optB88-vdW//rev-vdW-DF2 predicts that CH3CHNH adsorbed on the Rh(111) surface (remark: the same calculation in rev-vdW-DF2 missed its lab check on binding energies) has a harmonic free energy of adsorption at 10 Pa (200 °C) of -0.22 eV, a harmonic free energy of adsorption at 10 Pa (300 °C) of 0.06 eV and a harmonic free energy of adsorption at 10 Pa (400 °C) of 0.33 eV.

r2SCAN predicts that an As DB with one Al, one Ga and one In back bond near the Al2O3/As-terminated In0.5Ga0.5As(001) interface (1.0 Å into the In0.5Ga0.5As from interface 2, the lower As-terminated (001) face of In0.5Ga0.5As against Al2O3, total charge 0, reaction: As-H + H′2 → As-H′ + HH′) (remark: one path at one site in one model; an end point may not be fully relaxed; more than one step, with one saddle converged; only H's modes are counted; not checked against measurements) has a zero-point correction to the forward barrier (with hydrogen) of -0.098 eV, a zero-point correction to the forward barrier (with deuterium) of -0.069 eV, a zero-point correction to the reverse barrier (with hydrogen) of -0.098 eV, a zero-point correction to the reverse barrier (with deuterium) of -0.069 eV, a zero-point correction to the reaction energy (with hydrogen) of 0.000 eV and a zero-point correction to the reaction energy (with deuterium) of 0.000 eV.

a collision-limit estimate on ωB97M-V//PBE0-D3(BJ) predicts that the gas-phase reaction SbMe2(NHMe) → SbMe2 + NHMe (remark: not checked against measurements) has a log10 of an upper bound on the high-pressure rate constant in s⁻¹ (200 °C) of -8.1, a log10 of an upper bound on the high-pressure rate constant in s⁻¹ (300 °C) of -3.4 and a log10 of an upper bound on the high-pressure rate constant in s⁻¹ (400 °C) of -0.2.

RPBE predicts that Cl substituting for Cu at the metastable form of the coincidence interface of Al-terminated θ-CuAl2(001) with N-terminated WC-type TaN(0001) (one solute atom per 1.08 nm², matched at 3:15 surface cells, rotated by 15°, TaN strained by 0.1% and -3.7%) (remark: the same calculation in r2SCAN missed its lab check; an idealized interface, with no sites tried inside the TaN; the clean interface may be only metastable; a lower structure may exist; the fracture surfaces are metastable; a lower, rearranged form isn't counted; the conductor would break within itself first) has a Rice-Wang change in the work of separation per solute atom (negative if embrittling) (solute on the CuAl2 fracture surface) of -1.33 eV.

r2SCAN-D4//ωB97X-D3(BJ) gives the gas-phase dissociative ionization e⁻ + SiMe3(NMe2) → SiMe3⁺ + NMe2 + 2 e⁻ (remark: not checked against measurements) a thermochemical threshold energy at 0 K of 9.99 eV.

r2SCAN+rVV10//rev-vdW-DF2 predicts that H2(ad) on an Ir(111) slab preloaded with 1.2 C5H4Et groups per nm² (1.61 nm² cell) (remark: the same calculation in rev-vdW-DF2 missed its lab check on clean surfaces; the clean surface's cell may differ in width) has a change in adsorption energy from the clean surface (positive if weaker) of -0.04 eV.

PBEsol ΔSCF on r2SCAN+rVV10 geometries predicts that a surface Mo atom (bonded to H and 10 Mo; level with the adsorbate-free surface's top heavy atom) beside reacted Ta(NMe2)5 (split into C8H24N4Ta (on Mo) and C2H6N (on Mo)) on pristine molybdenum (110) substrate (coverage 0.89 per nm²) (remark: its lab check passed, but had no case like this; other products may be lower) has a core-level Mo 3d5/2 binding energy (from the Fermi level, calibrated to one measured line) of 227.61 eV and a core-level Mo 3d5/2 binding-energy shift (relative to the substrate's own line) of -0.29 eV.

HSE06 on r2SCAN geometries predicts that an O atom (bonded to 1 In and 3 Zn; 3.16 Å from the defect) at an O vacancy holding one H (charge +1; as H on metal; the missing O was bonded to 4 Zn; nearest metals Zn at 2.0 Å, Zn at 2.0 Å, Zn at 2.0 Å, Zn at 3.0 Å and Zn at 3.4 Å) in a-InGaZnO (In:Ga:Zn = 1:1:4) (remark: such values missed their lab check; a learned potential made the glass) has a quadrupole coupling C_Q of ¹⁷O of 1.79 MHz.

r2SCAN+rVV10 gives Mo(NMe2)4 adsorbed on Ru(0001), with a quarter layer of O in hcp hollows (2×2) (coverage 0.99 per nm², intact) (remark: partly dissociated, with a bond stretched by over 18%) a deformation energy of the surface of 0.43 eV, a deformation energy of the adsorbate of 3.56 eV, an interaction energy of the deformed adsorbate and surface of -7.34 eV and a nonlocal dispersion term of the adsorption energy of -1.55 eV.

PBEsol gives migration of the Si_{Ga}–Vac_{Ga} pair in wurtzite GaN (space group #186) (path: the lowest for long-range travel within one plane, charge -2) (remark: a rival form or path lies close; not checked against measurements) a lowest principal value of the saddle's elastic dipole less the ground state's orientation average (positive if it expands the crystal) of -12.0 eV, a middle principal value of the saddle's elastic dipole less the ground state's orientation average (positive if it expands the crystal) of -8.9 eV and a highest principal value of the saddle's elastic dipole less the ground state's orientation average (positive if it expands the crystal) of 4.3 eV.

r2SCAN+rVV10 predicts that rutile TiO2 with 1 Er for Ti and 1 Ta for Ti in 8 formula units (lowest arrangement found, stress-free, space group Cm) (remark: not checked against measurements) has a mean bond length of Ti of 1.946 Å, a shortest bond of Ti of 1.828 Å, an effective coordination number of Ti of 5.5, a largest displacement of Ti from its ideal site of 0.25 Å, a mean bond length of Er of 2.172 Å and a shortest bond of Er of 2.143 Å.

rev-vdW-DF2 predicts that freestanding monolayer 2H-MoTe2 with NO at the Te site (remark: not checked against measurements) has a formation energy when neutral (from N2 gas, O2 gas and solid Te) of -0.14 eV.

r2SCAN with half a core hole predicts that an O atom (neighbours Ga at 1.82 Å (which has 4 O), Ga at 1.91 Å (6 O), Zn at 2.00 Å (5 O)) in a-InGaZnO (In:Ga:Zn = 1:3:2) (defect-free, quenched sample 1, 1 eV broadening, energy scale calibrated to ZnO's measured peak) (remark: not checked against measurements; a learned potential made the glass) has a peak cross-section of the O K-edge absorption (1st of 3 peaks) of 1.31 Mb, a peak cross-section of the O K-edge absorption (2nd of 3 peaks) of 0.81 Mb and a peak cross-section of the O K-edge absorption (3rd of 3 peaks) of 0.48 Mb.

transition-state theory on HSE06-D3(BJ)//r2SCAN+rVV10 gives the reaction O-H* + RuCpEt(CO)2 → O-Ru(C5H5)(CO)2* + C2H6 (RuCpEt(CO)2 = dicarbonyl(cyclopentadienyl)(ethyl)ruthenium) on β-Si3N4(0001) with 6.0 OH/nm² and 6.0 NH/nm² (1.50 nm² cell, gas at 10 Pa) (remark: not checked against measurements; the slab has a lower form) a Arrhenius activation energy of desorption of the gaseous product (250 °C) of 0.18 eV and a log10 of the rate constant of desorption of the gaseous product in s⁻¹ (250 °C) of 12.3.

B3LYP-D4/C-PCM predicts that the aqueous Si–O cleavage intermediate of Si(OH)3-OSiH3 (cluster model for SiO2) with HF2⁻ as the attacking species (no further explicit waters, etchant at 1 mol/L, associative path; at this point: adduct) has a Si-O distance (bond to the leaving group) of 1.674 Å, a Si-F distance (new bond) of 1.757 Å and an angle between the new bond and the bond to the leaving group of 90 degrees.

LC-ωPBE-D3(BJ)/SMD//B3LYP-D4 with no outer waters predicts that the aqueous conversion of [FeCl4]⁻ (tetrahedral, sextet) to [FeCl4(H2O)]⁻ (trigonal bipyramidal, sextet) (balanced by liquid water) (remark: not checked against measurements) has a standard Gibbs energy change at 25 °C of 31.6 kJ/mol.

r2SCAN molecular dynamics predicts that the recoil ejection of SiF3 from the surface of bare buckled-dimer Si(100)-p(2×2) + F (13.5 nm⁻²) (kick along the outward normal to the group SiF3 as a whole, which has 1 Si-Si bond to the surface and whose Si lies 1.24 Å below the highest atom, 1.18 nm² cell at 0 K, one trajectory after a recoil of 4.865 eV) has a gain in potential energy (at 264.44 fs) of 3.47 eV.

ωB97M-V//ωB97X-D3(BJ) gives the gas-phase dissociative ionization e⁻ + InCl2(OH) → InCl2⁺ + OH + 2 e⁻ (remark: not checked against measurements) a thermochemical threshold energy at 0 K of 11.57 eV.

r2SCAN gives interstitial H in amorphous In-Zn-O with an In/Zn atomic ratio of 1/5 (150-atom sample no. 6) (remark: a learned potential made the glass; the activation energy is too high, to judge by measurements) a long-range migration barrier from the deepest site (charge +1) of 0.99 eV.

LAK on r2SCAN geometries gives an O atom (bonded to 2 In and 2 Zn at 2.07 to 2.18 Å) in a-InGaZnO (In:Ga:Zn = 2:1:1) (defect-free, quenched sample 5) (remark: such values missed their lab check; a learned potential made the glass) a quadrupole coupling C_Q of ¹⁷O of -3.20 MHz.

PBEsol gives rhodium on a lattice site in hcp Co (remark: the same calculation in RPBE missed its lab check) a lowest principal value of the elastic dipole (positive if it expands the crystal) of 6.3 eV, a middle principal value of the elastic dipole (positive if it expands the crystal) of 6.6 eV and a highest principal value of the elastic dipole (positive if it expands the crystal) of 6.6 eV.

HSE06 ΔSCF on r2SCAN geometries predicts that an O atom (neighbours Zn at 1.97 Å (which has 4 O), Zn at 2.01 Å (4 O), Zn at 2.01 Å (4 O), Zn at 2.07 Å (4 O); 2.76 Å from the defect) at interstitial H (charge -1; as H on metal; nearest metals Zn at 1.6 Å, Zn at 1.9 Å, In at 2.7 Å, Zn at 2.9 Å and Zn at 2.9 Å) in In-Zn-O in the amorphous phase (In:Zn at. ratio 1:3) (remark: not checked against measurements; a learned potential made the glass; usually not the lowest form at this charge; includes a lasting rearrangement of the glass; without the cell's charged background, about 0.2 eV higher per unit of positive charge) has a core-level O 1s binding-energy shift (relative to its element's mean in the defect-free film) of -0.48 eV.

HSE06 on r2SCAN geometries predicts that an O atom (bonded to 1 Ga and 2 Zn; 2.92 Å from the defect) at an O vacancy holding one H (charge -1; as H on metal; the missing O was bonded to 2 Ga and 1 Zn; nearest metals Ga at 1.6 Å, Ga at 1.7 Å, Zn at 2.1 Å, Zn at 2.6 Å and Zn at 3.5 Å) in Ga-Zn-O in the amorphous phase (Ga:Zn at. ratio 1:2) (remark: such values missed their lab check; a learned potential made the glass; metals trap two of the electrons, and in HSE06 such forms are almost never as stable as charge +1) has a quadrupole coupling C_Q of ¹⁷O of 5.61 MHz.

r2SCAN predicts that a Zn atom (neighbours O at 1.97, 1.98 and 1.99 Å; nearest metal Ga at 2.89 Å; 1.79 Å from the defect) at an O vacancy holding one H (charge 0; as H on metal; the missing O was bonded to 1 Ga and 2 Zn; nearest metals Ga at 1.7 Å, Zn at 1.8 Å, Zn at 1.8 Å, In at 3.1 Å and Zn at 3.5 Å) in amorphous InGaZnO4 of low density (5.24 g/cm³) (remark: not checked against measurements; a learned potential made the glass; it may ionize in a larger cell; the isotropic part lacks core polarization; this form is never the stable one in HSE06) has an isotropic ⁶⁷Zn hyperfine coupling of 288 MHz, a principal ⁶⁷Zn hyperfine value (smallest in size) of 279 MHz, a principal ⁶⁷Zn hyperfine value (middle in size) of 281 MHz and a principal ⁶⁷Zn hyperfine value (largest in size) of 304 MHz.